| formula | symmetry | case | method | remark | conduction-band effective mass [m_0] |
|---|---|---|---|---|---|
| TiHfPb₂O₆ | I4mm | at 7.5 GPa | r2SCAN meta-GGA | doubtful | 0.88 |
| Li2TaNbO6 | C2 | +1% uniaxial strain along [001] | DFT (PBEsol) | - | 1.94 |
| TiSiC2 | P3m1 | - | DFT (PBE) | doubtful | 0.88 |
| TiSiO₄ | P2₁ | - | DFT (PBEsol) | doubtful | 2.73 |